Calculated properties

HSE06+SOC gives BeNaSb [P63/mmc] an undoped thermopower S at 600 K with relaxation time inversely proportional to the DOS of 888 μV/K.
HSE06+SOC predicts that silver(III) oxide [Fdd2] has an undoped thermopower S at 900 K with relaxation time inversely proportional to the DOS of -884 μV/K.
HSE06+SOC gives zinc germanium arsenide [P-4m2] an undoped thermopower S at 300 K with relaxation time inversely proportional to the DOS of -99 μV/K, an undoped thermopower S at 600 K with relaxation time inversely proportional to the DOS of -143 μV/K and an undoped thermopower S at 900 K with relaxation time inversely proportional to the DOS of -131 μV/K.
r²SCAN+SOC gives PtYAs [P63/mmc] (remark: The undoped crystal's own electrons and holes change the coefficient by 10 μV/K or more up to 10²¹ per cm³ at 300 K, up to 10²¹ at 600 K and up to 10²¹ at 900 K, and the second set's often at heavier doping and lower temperature too. Those values, of which some even have their sign reversed, hang on the overlap, and on giving electrons and holes the same relaxation time. r2SCAN can close a real gap) an undoped thermopower S at 300 K with relaxation time inversely proportional to the DOS of -9 μV/K and an undoped thermopower S at 900 K with relaxation time inversely proportional to the DOS of -8 μV/K.